r2SCAN molecular dynamics gives a knocked-on boron atom in cubic BN in F$\bar{4}$3m (coordination 4 N, 184-atom box, 0 K, recoil angle ≈3° to [100] and 53° to a PKA-to-neighbor bond vector, impact parameter b = 0.2 Å for B 3.6 Å ahead) (remark: not checked against measurements; from the kinematics of one head-on collision with a free atom) a threshold H ion energy for any lasting displacement damage of 110 eV, a threshold He ion energy for any lasting displacement damage of 43.4 eV, a threshold B ion energy for any lasting displacement damage of 34.2 eV, a threshold F ion energy for any lasting displacement damage of 37.0 eV, a threshold Ar ion energy for any lasting displacement damage of 51.0 eV and a threshold As ion energy for any lasting displacement damage of 77.6 eV.